Computed values

## VAg₃(111) surface (Pm3̄m), film thickness 7.2 Å
DFT (LDA) results
DOS within ~0.2 eV of EF: 0.982 states/eV per atom
spin polarization near the Fermi level: 73.68 %
maximum atom-resolved spin moment: 3.031 μB